DFT results

Compound  System  Method  Remark  Result
dissociation step *CH3C(O)NC → *CH3 + *CNCO on the (0001) facet of Co  -  rev-vdW-DF2  not checked against measurements  ΔE of reaction with adsorbates at infinite separation 0.66 eV
reaction cyclo[CH2CH2CH2CH2CH2CH2]* → cyclo[CH2CH2CH2CH2CH2CH]* + H* on Si-terminated TiSi(210) (axes b < c < a)  -  RPBE//rev-vdW-DF2  not checked against measurements  ΔE of reaction with adsorbates at infinite separation 0.84 eV
Al2SiO5 (amorphous)  reaction Si-O + NH3 → Si-NH2 + H-O of one molecule with one Si-O bond, one representative site: d(Si–O) = 1.66 Å, attacked Si neighbors 4 O, leaving O neighbors 1 Si + 2 Al, ∠Si–O–X = 106°, 116° from this bond  r2SCAN+rVV10  this method missed its lab check on reaction energies; a learned potential made the glass; other bonds change too; the search is unsure in glasses with a metal; the attacked bond doesn't fully break  reaction energy relative to the gas-phase molecule and the pristine glass (negative = exothermic) 1.24 eV
cyclo[CH2CH2CH2CH2CH2CH]* → cyclo[CH2CH2CH2CH2CHCH]* + H* on Cu(111)  -  rev-vdW-DF2  not checked against measurements  ΔE of reaction with adsorbates at infinite separation -0.07 eV
the reaction SiH2Br2* → SiHBr2* + H* on Si-terminated NbSi2(10-12)  -  RPBE//rev-vdW-DF2  not checked against measurements  ΔE of reaction with adsorbates at infinite separation -0.41 eV
amorphous InGaZnO4 with 6.9 OH per nm²  reaction OH* + aniline → NHPh* + H2O, 1.16 nm² cell  optB88-vdW//r2SCAN+rVV10  not checked against measurements; one patch of a glass that a learned potential made; the slab has a lower form  reaction energy before product desorption, relative to the separated reactants -0.70 eV
clean Mo(110) surface  reaction [S]* + Mo(CO)6 → [S]Mo(CO)5* + CO at a full inhibitor layer of hexanethiol (bound by HexSH → C6H13* + S* + ½ H2; 2.6 per nm²), surface cell area 1.54 nm²  r2SCAN+rVV10  not checked against measurements; the separated products may be too high  ΔE_r for non-interacting reactants going to non-interacting products 0.15 eV
reaction Ir(EtCp)* → Ir* + (EtCp)* on Ir(211)  -  r2SCAN+rVV10//rev-vdW-DF2  this method puts whole depositions too far uphill  ΔE of reaction with adsorbates at infinite separation 0.07 eV
elementary step CCCCC* → CCCC* + C* on the Al-terminated (110) surface of γ-phase TiAl  -  rev-vdW-DF2  not checked against measurements  ΔE of reaction with adsorbates at infinite separation 0.45 eV
reaction (EtCp)* → cyclo[C(CHCH3)CHCHCHCH]* + H* on Si-terminated NiSi2(111)  -  r2SCAN+rVV10//rev-vdW-DF2  not checked against measurements  ΔE of reaction with adsorbates at infinite separation -0.50 eV
H-terminated Si(110) (one H per top-layer Si atom)  reaction SnCl4 → SnCl3* + Cl* (opening one of the surface's Si-Si bonds), surface cell area 1.25 nm²  HSE06-D3(BJ)//r2SCAN+rVV10  not checked against measurements  reaction energy before product desorption, relative to the separated reactants 0.16 eV
the reaction COOH* → COH* + O* on Ru(10-11)  -  optB88-vdW//rev-vdW-DF2  not checked against measurements  ΔE of reaction with adsorbates at infinite separation -0.95 eV
clean W(110) surface  reaction triazole → C2H2N3* + H* (by N-H scission; triazole = 1,2,4-triazole), surface cell area 1.13 nm²  rev-vdW-DF2//r2SCAN+rVV10  not checked against measurements  reaction energy from the separated reactants to the adsorbed products, with the surface annealed -2.51 eV
reaction SiCl4* → SiCl3* + Cl* on Si-terminated tetragonal MoSi2(112) precovered with 3.2 CH per nm²  supercell area of 1.24 nm²  optB88-vdW//rev-vdW-DF2  not checked against measurements  ΔE of reaction with adsorbates at infinite separation -1.86 eV
dissociation of Al(iPr-AMD)Cl2* into AlCl2* and iPr-AMD* on the Al/Co-terminated CoAl(110) surface  iPr-amd: N,N'-diisopropylacetamidinate  optB88-vdW//rev-vdW-DF2  this method puts whole depositions too far uphill; the program warned about an electronic state  ΔE of reaction with adsorbates at infinite separation -0.02 eV
the reaction SiHN(CH3)2* → SiN(CH3)2* + H* on Si-terminated C49-TiSi2(021) (axes a < c < b)  -  r2SCAN+rVV10//rev-vdW-DF2  not checked against measurements  ΔE of reaction with adsorbates at infinite separation -0.38 eV
RhH* + H* → Rh* + H2* over the Al/Rh-terminated RhAl (110) surface  -  optB88-vdW//rev-vdW-DF2  this method puts whole depositions too far uphill  ΔE of reaction with adsorbates at infinite separation 0.47 eV
cleavage of hydrogen from surface-bound CHOH, with HCO and H both staying adsorbed, on TaSi2(10-12) terminated by silicon  -  optB88-vdW//rev-vdW-DF2  not checked against measurements; the surface itself rearranges  ΔE of reaction with adsorbates at infinite separation -0.60 eV
fluorinated α-Al2O3(0001), with 15.3 F per nm²  ligand transfer F* + BCl3 → Cl* + BFCl2, which hands Cl to a top Al atom (originally bonded to 3 O and 3 F; already with 2 Cl in place of as many F), 1.37 nm² cell  r2SCAN+rVV10  not checked against measurements; a surface atom is also pulled from its site  ΔE from separated reactants to adsorbed products, prior to desorption 1.20 eV
β-Si3N4(0001) surface with 6.0 NH2/nm² and 6.0 NH/nm²  reaction N-H* + N-Si(SiCl3)Cl2* → (N)2Si(SiCl3)Cl* + HCl (later ligand exchange; following N-H* + Si2Cl6 → N-Si(SiCl3)Cl2* + HCl; the grafted Si is bonded to one NH of the surface; SiCl3 = trichlorosilyl), 1.50 nm² supercell  rev-vdW-DF2//r2SCAN+rVV10  not checked against measurements  energy change of reaction to the separated products at the most favorable site identified 0.83 eV
Ti(0001) + 0.8 Br nm⁻² (terrace)  etch step *TiBr2 + *Br → TiBr3(g) (the Ti is an adatom, and takes Br from the terrace), 1.19 nm² supercell  rev-vdW-DF2//r2SCAN+rVV10  not checked against measurements; its electronic state is in doubt; other bonds change too; r2SCAN+rVV10's magnetism here may be an artefact; the open-shell product is less sure  reaction energy with the separated products as the final state 5.42 eV; product desorption energy 5.21 eV; desorption energy of the gaseous product relative to its most stable adsorbed state found 5.06 eV
dissociation of adsorbed SiH2F2 into adsorbed SiH2F and an adsorbed F atom on Si-terminated PtSi(011) (axes b < a < c)  -  r2SCAN+rVV10//rev-vdW-DF2  not checked against measurements  ΔE of reaction with adsorbates at infinite separation -1.33 eV
amorphous SiO2 with 4.1 OH per nm²  reaction Mo(cht)(CO)3 → Mo(cht)(CO)2* + CO (Mo(cht)(CO)3 = tricarbonyl(cycloheptatriene)molybdenum) at a full inhibitor layer of (dimethylamino)trimethylsilane (bound by SiMe3(NMe2) + H* → SiC3H9* + C2H7N; 2.8 per nm²), less one molecule per cell,, 1.45 nm² cell  ωB97M-V//r2SCAN+rVV10  not checked against measurements; one patch of a glass that a learned potential made; the slab has a lower form  reaction energy before product desorption, relative to the separated reactants 0.39 eV; ΔE_r for non-interacting reactants going to non-interacting products 0.52 eV
otherwise clean Ge(001)-2×1, strained by −1.5% in its plane  reaction PH2* → PH* + H* (decomposition of an adsorbed fragment; the group's H moves to a surface Ge atom that is two bonds from its site, and its P atom bonds to a surface Ge atom that is two bonds from its site) at the two atoms of one dimer (Ge-PH2 and Ge-H), 2.48 nm² cell  RPBE//r2SCAN+rVV10  not checked against measurements; a state with two lone dangling bonds may have a lower, spin-polarized form  reaction energy 0.76 eV